trigonal CaAl$_2$Ge$_2$ [P$\bar{3}$m1]; TPSS; density of states within about 0.2 eV of the Fermi energy: 0.115 states/eV per atom
tetragonal ThAu$_2$Al$_2$ [P4/nmm], biaxial ε$_∥$ = +1.5%, (110) plane; r2SCAN; density of states within about 0.2 eV of the Fermi energy: 0.368 states/eV per atom; strain-induced change in total energy: 5.575 meV per atom; mean biaxial stress (tension positive): 2.857 GPa
AgCo [R-3m], on the lattice of RhCo; PBEsol; density of states within about 0.2 eV of the Fermi energy: 1.103 states/eV per atom; mean Fermi velocity ⟨v$_F$⟩: 3.272 10⁵ m/s; spin polarization near the Fermi level: -74.12 %; largest local magnetic moment (spin contribution): 1.686 Bohr magnetons
MoReS$_2$Te$_2$, free-standing 2D crystal, uniaxial strain ε$_{xx}$ = -2.4%, x ∥ shortest lattice vector; PBE; density of states within about 0.2 eV of the Fermi energy: 0.421 states/eV per atom
rock-salt TiN [Fm-3m]; LDA; density of states within about 0.2 eV of the Fermi energy: 0.425 states/eV per atom; mean Fermi velocity ⟨v$_F$⟩: 7.008 10⁵ m/s
orthorhombic NiCuGe$_2$ [Pnnm]; PBEsol; density of states within about 0.2 eV of the Fermi energy: 0.381 states/eV per atom
orthorhombic LiSb$_2$ [Cmcm]; LDA; density of states within about 0.2 eV of the Fermi energy: 0.367 states/eV per atom
orthorhombic PdZnAl$_6$ [Pmmm], -3% strain applied along the [100] axis; r2SCAN; density of states within about 0.2 eV of the Fermi energy: 0.304 states/eV per atom
L12 MnNi3 [Pm-3m]; PBE; density of states within about 0.2 eV of the Fermi energy: 1.005 states/eV per atom; mean Fermi velocity ⟨v$_F$⟩: 2.653 10⁵ m/s; spin polarization near the Fermi level: 2.15 %; largest local magnetic moment (spin contribution): 3.267 Bohr magnetons; vs expt.: ordered moment 3.2 μB (for Mn, ordered alloy)
orthorhombic FeNiB$_2$ [Pmc2$_1$]; LDA (remark: doubtful); density of states within about 0.2 eV of the Fermi energy: 0.221 states/eV per atom
NiSi2 [Fm-3m]; PBE+SOC; density of states within about 0.2 eV of the Fermi energy: 0.294 states/eV per atom; mean Fermi velocity ⟨v$_F$⟩: 6.646 10⁵ m/s
orthorhombic TiVSi$_2$ [Immm], +2% strain applied along the [001] axis; PBEsol; density of states within about 0.2 eV of the Fermi energy: 0.643 states/eV per atom; mean Fermi velocity ⟨v$_F$⟩: 4.021 10⁵ m/s; strain-induced change in total energy: 1.896 meV per atom; axial stress under uniaxial loading (tensile positive): 2.335 GPa